First-principles data

crystal  space group  method  result
tetragonal Ca2Au3Zn5  P-4m2  r²SCAN  interband part of Im ε(ω) at a photon energy of 3 eV 5.2; interband part of Im ε(ω) at a photon energy of 5 eV 5.4
orthorhombic Sr2ZnHfSe5  Cmc21  r2SCAN+rVV10  effective hole mass along the crystallographic c axis 0.59 mₑ; m_h* along a 0.85 mₑ; hole effective mass along [010] 1.2 mₑ
NbTcO4  I41md  r²SCAN  shortest Nb–O bond length 1.96 Å; shortest Tc–O bond length 1.96 Å
rhombohedral Pb4SnSe5  R-3m  r2SCAN+rVV10 shifted to the HSE06 gap  n_o(589 nm) 5.53; refractive index at 589 nm for light polarized along c 5.51
Sr2InGe  P21/m  r²SCAN  Re(ε) at 633 nm 9.2; ε_2 at 633 nm 18
rhombohedral CuAu4Ga2  R-3m  r²SCAN  plasma energy 7.31 eV; v_F,rms 10.8 ×10⁵ m/s; product of resistivity and mean free path 10.5 ×10⁻¹⁶ Ω m²; ħω_p,min 6.05 eV; maximum plasma energy ħω_p 7.86 eV; electrical resistivity times electron mean free path (ρ·λ) for transport along the best axis 9.38 ×10⁻¹⁶ Ω m²
orthorhombic Ba4MgGe2N6  Fddd  r²SCAN  n(N 2p) per atom summed over filled states 4.6; VBM-referenced center of mass of the occupied N 2p partial DOS -1.58 eV
Na2Ga2SiS6  Fdd2  r2SCAN shifted to the HSE06 gap  n_a(589 nm) 2.18; real part of the refractive index for E ∥ b at 589 nm 2.16; refractive index at 589 nm for light polarized along c 2.15